First-principles data

Compound	Space group	Theory	Electrical resistivity at 300 K [μΩ-cm]
Y2ZrN3	P-3m1	r2SCAN	21.1
La2Ni3Ga	P-6m2	r2SCAN	54.7
Ti2TaC2	C2/c	r2SCAN	23.4
Zr2CuAs4	P-4m2	r2SCAN	18.6